{"formula": "second transition state in the aqueous cleavage of the Ge-N bond of Ge(OH)3-NHGeH3 (a cluster model of germanium oxynitride) by acid hydrolysis with H3O⁺", "case": "3 further explicit waters, etchant at 1 mol/L, associative path; at this point: H transfer", "xc": "ωB97M-V/SMD//B3LYP-D4", "Ge-N Wiberg bond order (bond to the leaving group)": 0.50, "intrinsic atomic orbital charge on the central Ge [e]": 1.72, "intrinsic atomic orbital charge on the leaving N [e]": -0.86}
{"formula": "intermediate in the aqueous cleavage of the Ge-N bond of Ge(OH)3-NHGeH3 (a cluster model of germanium oxynitride) by H3PO4", "case": "3 further explicit waters, etchant at 1 mol/L, associative path; at this point: adduct", "xc": "ωB97M-V/SMD//B3LYP-D4", "Ge-N Wiberg bond order (bond to the leaving group)": 0.50, "intrinsic atomic orbital charge on the central Ge [e]": 1.69, "intrinsic atomic orbital charge on the leaving N [e]": -0.86}
{"formula": "fourth transition state in the aqueous cleavage of the Ge-N bond of Ge(OH)3-NH2 (a cluster model of the oxidised surface of a nitride of Ge) by F⁻", "case": "3 further explicit waters, etchant at 1 mol/L, associative path; at this point: Ge-N breaks", "xc": "ωB97M-V/SMD//B3LYP-D4", "Ge-N Wiberg bond order (bond to the leaving group)": 0.10, "intrinsic atomic orbital charge on the central Ge [e]": 1.73, "intrinsic atomic orbital charge on the leaving N [e]": -0.84}